Q: What does r2SCAN + one-dimensional multiphonon theory with HSE06 coupling give for a manganese substitutional on boron (MnB) in cubic B1 N1 (#216) (net spin moment: 2 μB for charge +2, 1 μB for charge +1) (remark: other routes probably dominate; such values missed their lab check badly, and real capture can be far faster)?
A: The direct multiphonon hole capture cross-section at 300 K, charge state +1 is 3.1e-22 cm².

Task: estimate the r2SCAN+rVV10 result for the ligand transfer F* + B(CH3)3 → CH3* + BF(CH3)2, which hands CH3 to a top Al atom (originally bonded to 2 O and 2 F) on fluorinated α-Al2O3(0001), with 10.2 F per nm² (1.37 nm² cell) (remark: not checked against measurements; the starting site has a lower form).
Answer: energy of the deepest minimum found relative to the separated reactants -0.83 eV and ΔE_reaction, most strongly bound state found to noninteracting products 0.93 eV

Q: What does RPBE give for Ta_5 on bare CoSi2(111) terminated by a Si-Co-Si trilayer (lowest-energy isomer identified, without surface reaction) (remark: the same calculation in r2SCAN+rVV10 missed its lab check; a larger cell may hold a lower, longer shape)?
A: The −E_form per atom of the adsorbed cluster, relative to isolated adatoms (positive = stable) is -0.77 eV, the per-atom energy with the bulk metal as zero is 0.74 eV and the cohesive energy per atom of the adsorbed cluster, including its bonding to the surface, vs. free atoms (positive = bound) is 6.74 eV.

Q: What does GGA-PBEsol give for the band of the S-H stretch of weakly hydrogen-bonded SH2 bonded to Zn (the highest in wavenumber of 4 such; one mode per cell) on zinc-blende ZnS(110) with 1 ML of H2S (one per surface Zn), one-third dissociated into SH and H (1.2 nm² per periodic cell) (remark: not checked against measurements; rough, from few k-points)?
A: The IR band intensity per simulation cell (sum over both field directions parallel to the surface) is 1700 km/mol.

Q: What does HSE give for a pair made of the carbon self-interstitial and the carbon self-interstitial (C_{i}–C_{i}) in 4H-SiC (net spin moment: 0 μB for charge +2, 1 μB for charge +1) (remark: such barriers missed their lab check, and real ones can be far lower)?
A: The Marcus activation energy for electron capture by the defect in charge state +2 is 2.24 eV, the classical barrier for hole capture at charge state +1 (configuration-coordinate diagram) is 0.02 eV and the Marcus-theory energy barrier to hole capture, initial charge +1 is 0.03 eV.

Q: What does GGA-PBEsol give for the band of the Hf-O stretch of OH bonded to Hf (mixed with the bend of OH bonded to Hf; 2 modes per cell) at the reacting site before the step O-H* + MoO2Cl2 → O-MoO2Cl* + HCl on amorphous HfO2 with 6.7 OH per nm² (1.2 nm² cell) (remark: one small patch, and a learned potential made the glass)?
A: The average length of the stretching bonds is 2.013 angstrom.

Q: What does DD-r2SCAN give for a pair made of a vacancy on the oxygen sublattice and a calcium substitutional on gallium (VO–CaGa) in beta-Ga2O3 (3 Ga around the O site (mean 1.91 Å) and 6 O around the Ga site (mean 2.00 Å), M = 0 μ_B for charge +1, 1 μ_B for charge 0) (remark: one charge is never the lowest (negative U); one vibration describes it poorly; from an extrapolated curve; such values missed their lab check)?
A: The Huang–Rhys factor in charge state 0, starting from the geometry of charge state +1 is 92.

Task: estimate the r2SCAN with semicore states result for an In atom (bonded to 5 O at 2.08 to 2.30 Å) in amorphous 3:1:1 indium-gallium-zinc oxide (pristine structure from quench run 5) (remark: such values missed their lab check, which had only other elements; a learned potential made the glass).
Answer: C_Q(¹¹⁵In) -153 MHz

Task: estimate the ωB97M-V//r2SCAN+rVV10 with a CCSD(T) cluster correction result for the reaction O-Cu(dmap)* + H2 → O-CuH* + Hdmap (co-reactant's ligand exchange; following O-H* + Cu(dmap)2 → O-Cu(dmap)* + Hdmap; the grafted Cu is bonded to one O and one OH of the surface; dmap = 1-dimethylamino-2-propoxo) on silanol-terminated SiO2(101) in the α-cristobalite structure, α_OH = 4.9 OH/nm² (single silanols only) (in-plane supercell area 1.63 nm²) (remark: not checked against measurements; the reference surface relaxed to a lower form).
Answer: reactant adsorption energy (negative if bound) -0.06 eV

Q: What does r2SCAN+rVV10//rev-vdW-DF2 give for AlI3 adsorbed on Al/Ni-terminated NiAl(110) precovered with 3.7 (Cp) per nm² (1.64 nm² cell) (remark: the same calculation in rev-vdW-DF2 missed its lab check on clean surfaces; an adsorbed state may be short-lived; it may split as it lands)?
A: The chemisorption or physisorption energy (negative if bound) is -1.53 eV.

Q: What does r2SCAN+rVV10//rev-vdW-DF2 give for the reaction Hf(NH3)Cl2* → Hf(HCl)(NH2)Cl* on Hf/N-terminated HfN(100) (remark: the same calculation in rev-vdW-DF2 missed its lab check; only an estimate, as no saddle converged)?
A: The intrinsic activation energy of the surface step, from the adsorbed reactant is 1.71 eV.

Task: estimate the r2SCAN+rVV10 result for the reaction B-O + H2S → B-SH + H-O of one molecule with one B-O bond in borophosphosilicate glass with three B and two P to 14 Si (modelled as Si28B6P4O75) (at one 1.37 Å bond picked for a low transition state, with the attacked B bonded to 3 O, and the leaving O to 1 B and 1 Si at an angle of 118° to the bond) (remark: not checked against measurements; the glass is a bond-switching model).
Answer: energy of the unreacted molecule adjacent to the bond vs. the isolated molecule and guest-free glass -0.50 eV

Task: estimate the RPBE//r2SCAN+rVV10 result for the reaction N-SiH2(NHtBu)* + H → N-SiH2* + tBuNH2 (ligand's removal by a hydrogen atom; following N-H* + SiH2(NHtBu)2 → N-SiH2(NHtBu)* + tBuNH2; the grafted Si is bonded to one NH of the surface) on β-Si3N4(0001) (NH2: 6.0/nm², NH: 6.0/nm²) (A_cell = 1.50 nm²) (remark: not checked against measurements; the saddle covers only part of the step).
Answer: forward barrier from the adsorbed state 0.39 eV, transition-state energy relative to the separated reactants 0.50 eV and ΔE‡_rev (adsorbed products → TS) 0.29 eV

Task: estimate the HSE06 at r2SCAN's lattice result for a pair made of an interstitial hydrogen atom and a magnesium substitutional on indium (H_{i}–Mg_{In}) in In1 P1 (charge 0, C3v symmetry, local vibrational mode: the 3rd highest of 8, 2-fold degenerate) (remark: the cell may be too small).
Answer: harmonic frequency calculated in the 64-atom host supercell with one k-point 387 1/cm

Q: What does r²SCAN give for cleavage through a sheet of P on Si sites in the (111) plane of cubic Si (#227) (7.8 P atoms/nm² (1 per primitive in-plane cell), charge-neutral supercell, cleavage plane between atomic layers 2.36 Å apart, P in the crystal prior to cleavage) (remark: estimated from the stress that remains)?
A: The elongation along the sheet normal is -0.44 angstrom.

Q: What does PW6B95-D3(BJ)//ωB97X-D3(BJ) give for the gas-phase protolysis SnCl4 + HN(CH3)2 → Sn(N(CH3)2)Cl3 + HCl (remark: the same calculation in ωB97M-V missed its lab check on activation energies; the saddle lies below the separated products)?
A: The enthalpic barrier at 298 K from infinitely separated reactants along the singlet reaction path is 40.7 kJ mol⁻¹.